First-principles data

- CN3Nb8 (P-3m1): HSE12 D(E) averaged from about 0.4 eV below to about 0.4 eV above EF 0.308 states/eV per atom